Calculated properties

the aqueous cleavage of the Si-H bond of Si(NH2)3-H (a cluster model of hydrogen-rich nitride or polysilazane) by water, 3 further explicit waters, in pure water, associative path / r2SCAN-D4/SMD//B3LYP-D4 (remark: this method missed its lab check; probably overstates the barrier, as another protonated group would leave first) / overall free-energy barrier ΔG‡ (25 °C, largest climb from the reactants or any earlier minimum, even an off-pathway one): 89.5 kJ/mol / common logarithm of the transition-state theory (TST) rate per bond per second in pure water at 25 °C: -2.9
aqueous cleavage of the Si-N bond of Si(NH2)2-NH in the ring Si(NH2)2NH(SiH2NH) (a cluster model of silicon nitride) by water, 3 further explicit waters, in pure water, a second alternative to the lowest path found, associative path / PBE0-D3(BJ)/SMD//B3LYP-D4 (remark: this method missed its lab check; ωB97M-V's Si-N barriers are far below those from measured etch rates) / effective activation Gibbs energy at 25 °C (maximum rise above the lowest preceding minimum, reactants included): 62.0 kJ/mol